Calculated properties

At the rMS-RPBEl level, Si_{Sb} in RhZnSb [F-43m, cubic] (1-in-8 replacement) shows a DOS within ~0.4 eV of E_F of 0.527 states/eV per atom.

According to HSE06, neutral B_{i} in VS [P-6m2, hexagonal] (cell size N_atoms = 36) has a DOS within ~0.4 eV of E_F of 0.497 states/eV per atom.

According to SOGGA11, PtNi2Te3SeS2 [P1] has a DOS within ~0.4 eV of E_F of 0.477 states/eV per atom.

At the HSE06 level, Zn substituting for As in Ba2Au2SnAs [P-6m2] (1 in 4) shows a DOS within ~0.4 eV of E_F of 0.355 states/eV per atom.

At the rev-vdW-DF2 level, neutral Vac_{Al} (site 1 of 2) in La3Al4Si6 [P-3m1, trigonal] (cell size N_atoms = 52) shows a DOS within ~0.4 eV of E_F of 0.294 states/eV per atom.

At the r²SCAN-L level, neutral Vac_{O} (next to 2 Fe) in Pb2FeNbO6 [Amm2, orthorhombic] (cell size N_atoms = 30) (remark: not the ground state) shows a DOS within ~0.4 eV of E_F of 0.226 states/eV per atom, a spin polarisation of the electronic states near the Fermi level of -59.81 %, a net μ_spin per cell of 11.01 μ_B and a maximum local spin moment of 3.597 μ_B.

At the optB88-vdW level, Pt_{Fe} in fcc Fe (1-in-27 replacement) shows a DOS within ~0.4 eV of E_F of 1.362 states/eV per atom, a spin polarisation of the electronic states near the Fermi level of -47.71 %, a net μ_spin per cell of 68.28 μ_B and a maximum local spin moment of 2.613 μ_B.

According to r2SCAN, Mn_{Mg} (13-fold site) in Mg3RhAg2 [P4/mmm, tetragonal] (1-in-12 replacement) has a DOS within ~0.4 eV of E_F of 0.299 states/eV per atom, a spin polarisation of the electronic states near the Fermi level of 1.53 %, a net μ_spin per cell of 4.222 μ_B and a maximum local spin moment of 4.142 μ_B.

At the optB88-vdW level, Pb_{Ga} (12-fold site) in Sc3PdGa5 [P-62m, hexagonal] (10% Pb-doped) shows a DOS within ~0.4 eV of E_F of 0.376 states/eV per atom.

At the PBEsol level, neutral Ga_{Ta} (14-fold site) in Ta5GaB2 [Fmmm, orthorhombic] (cell size N_atoms = 32) shows a DOS within ~0.4 eV of E_F of 0.398 states/eV per atom.

At the r²SCAN+rVV10 level, Heusler ScNi2In shows a DOS within ~0.4 eV of E_F of 0.636 states/eV per atom.

According to HSE06, Cd_{Au} in NbAu2 [P6/mmm, hexagonal] (1-in-18 replacement) has a DOS within ~0.4 eV of E_F of 0.300 states/eV per atom.

At the r²SCAN+SOC level, neutral Ta_{Hf} (site 1 of 2) in Hf2Ta3Mo3C8 [P1, triclinic] (cell size N_atoms = 32) (remark: doubtful: the cells may differ in a second way, such as a distortion that only some of them made, so their differences needn't come from the stated change) shows a DOS within ~0.4 eV of E_F of 0.267 states/eV per atom.

At the r²SCAN+rVV10 level, Pd_{Au} (site 1 of 2) in Sr4Au3Bi [I4/mmm, tetragonal] (1-in-15 replacement) shows a DOS within ~0.4 eV of E_F of 0.449 states/eV per atom.

At the PBEsol level, Ta4Co5IrAl6 [Fmm2, orthorhombic] shows a DOS within ~0.4 eV of E_F of 0.956 states/eV per atom, a spin polarisation of the electronic states near the Fermi level of -4.28 %, a maximum local spin moment of 0.570 μ_B and an enthalpy of mixing ΔH_mix from the P-4m2 end members Ta2Co3Al3 and Ta2Ir3Al3 of 2.654 meV per atom.

According to r2SCAN, neutral Vac_{Al} in YGaAl2 [P4/mmm, tetragonal] (cell size N_atoms = 32) has a DOS within ~0.4 eV of E_F of 0.313 states/eV per atom.